crystal & symmetry & case & functional & remark & isotropic hyperfine parameter a for ¹⁹⁷Au [MHz] & ¹⁹⁷Au anisotropic hyperfine coupling b (A∥ = a + 2b) [MHz] \\
\hline
diamond cubic Si & Fd-3m & Au on Si's site next to S on Si's site, charge +1, spin 1, about C3v symmetry, nucleus: Au with 3 Si at 2.40 Å and 1 S at 2.71 Å, part of the defect and with the most spin & PBEsol on HSE06 geometries & transition-metal guests' couplings missed their lab check; the ground state is unsure; the orbital term is left out, and may be large & -19.8 & -8.92 \\
rutile GeO2 & - & Au replacing Ge, charge -1, spin 1, about D2h symmetry, nucleus: Au with 6 O at 2.07 to 2.08 Å, part of the defect and with the most spin & PBEsol on HSE06 geometries & transition-metal guests' couplings missed their lab check; the orbital term is left out, and may be large & -84.8 & -1.38 \\